Simulation summary

| Formula | Symmetry | Method | Remark | Result |
|---|---|---|---|---|
| BaAgIn₂ | R3m | PET-OMAD-S (machine-learned potential) | - | Voigt–Reuss–Hill shear modulus 19.32 GPa; E_VRH 49.41 GPa; elastic constant C11 75.76 GPa; elastic constant C12 34.28 GPa; elastic constant C13 20.34 GPa; elastic constant C33 47.85 GPa |
| RhAsTe | P2₁3 | DFT-PBEsol | - | Voigt–Reuss–Hill shear modulus 80.92 GPa; E_VRH 203.0 GPa; elastic constant C11 281.5 GPa; elastic constant C12 66.07 GPa; elastic constant C44 66.75 GPa |
| TiW₂Sn | Ama2 | SevenNet-0 (machine-learned potential) | - | Voigt–Reuss–Hill shear modulus 71.30 GPa; E_VRH 194.0 GPa; Hill-averaged Poisson ratio 0.360; speed of sound (longitudinal, polycrystalline) 4.989 km s⁻¹; transverse elastic wave velocity in the polycrystal 2.333 km s⁻¹; θD^el 304.5 K |
| ScY2N3 | Immm | DFT-PBEsol | - | Voigt–Reuss–Hill shear modulus 134.4 GPa; E_VRH 323.2 GPa; Hill-averaged Poisson ratio 0.202; speed of sound (longitudinal, polycrystalline) 8.080 km s⁻¹; transverse elastic wave velocity in the polycrystal 4.938 km s⁻¹; θD^el 685.3 K |
| Co₂Sn₃ | P3̄m1 | SevenNet-l3i5 (machine-learned potential) | - | Voigt–Reuss–Hill shear modulus 23.19 GPa; E_VRH 64.28 GPa; elastic constant C11 122.8 GPa; elastic constant C12 78.07 GPa; elastic constant C13 79.00 GPa; elastic constant C33 127.0 GPa |
| CaMgSi | F4̄3m | PET-OMAD-S (machine-learned potential) | - | Voigt–Reuss–Hill shear modulus 27.41 GPa; E_VRH 68.15 GPa; elastic constant C11 94.09 GPa; elastic constant C12 19.31 GPa; elastic constant C44 22.22 GPa; Hill-averaged Poisson ratio 0.243 |
| AgPS | Pnma | SevenNet-0 (machine-learned potential) | - | Voigt–Reuss–Hill shear modulus 7.87 GPa; E_VRH 22.00 GPa; Hill-averaged Poisson ratio 0.397; speed of sound (longitudinal, polycrystalline) 3.268 km s⁻¹; transverse elastic wave velocity in the polycrystal 1.349 km s⁻¹; θD^el 162.5 K |
| Ca₂FeO₂F₂ | I4/mmm | DFT-PBEsol | doubtful | Voigt–Reuss–Hill shear modulus 58.71 GPa; E_VRH 146.4 GPa; elastic constant C11 197.2 GPa; elastic constant C12 48.75 GPa; elastic constant C13 53.81 GPa; elastic constant C33 163.5 GPa |
| TaCoCuAl | F-43m | DFT-PBEsol | - | Voigt–Reuss–Hill shear modulus 60.46 GPa; E_VRH 165.0 GPa; elastic constant C11 242.7 GPa; elastic constant C12 183.9 GPa; elastic constant C44 97.63 GPa; Hill-averaged Poisson ratio 0.365 |
| ScGaAl2N4 | Pm | PET-OMat-S (machine-learned potential) | - | Voigt–Reuss–Hill shear modulus 85.49 GPa; E_VRH 219.1 GPa; Hill-averaged Poisson ratio 0.281; speed of sound (longitudinal, polycrystalline) 8.443 km s⁻¹; transverse elastic wave velocity in the polycrystal 4.658 km s⁻¹; θD^el 678.1 K |
| HfTiC2 | P4/mmm | PET-OMAD-S (machine-learned potential) | - | Voigt–Reuss–Hill shear modulus 159.7 GPa; E_VRH 394.5 GPa; elastic constant C11 456.1 GPa; elastic constant C12 183.9 GPa; elastic constant C13 105.0 GPa; elastic constant C33 532.5 GPa |
| ZrTaNb | P3m1 | PET-OMat-S (machine-learned potential) | - | Voigt–Reuss–Hill shear modulus 29.60 GPa; E_VRH 82.74 GPa; elastic constant C11 171.0 GPa; elastic constant C12 124.4 GPa; elastic constant C13 111.0 GPa; elastic constant C33 179.9 GPa |